First-principles data

silver magnesium aluminum selenide AgMg$_{2}$AlSe$_{4}$ in I-42m, (110) surface, top layer Se, then 2 Mg, from the bulk band edges by HSE06 → electron affinity 3.65 eV
BaAl2Se4 in Cccm, (011) surface, ending in 2 Se over BaAl2, from the bulk band edges by r²SCAN+rVV10 → electron affinity 2.90 eV